Computed values

Crystal & Space group & System & Functional & Result \\
\hline
Y12Cu5In & Immm & - & DFT (r2SCAN) & volume 26 Å³ per atom \\
LiPd5Cu2 & I4/mmm & - & DFT (r2SCAN) & magnetic moment 0.0 μB per atom \\
(001) trinickel silicide surface & I4/mmm, no. 139 & nonmagnetic calculation & DFT (r2SCAN) & surface energy 2.4 J/m² \\
rhombohedral perovskite AlBiO₃ & - & bismuth self-interstitial (Biᵢ) & the study of a defect (r2SCAN, against HSE06's band edges) & defect's formation energy in mid-gap, under the growth that favours it 7.31 eV; interstitial's formation energy in mid-gap, from its element 7.31 eV \\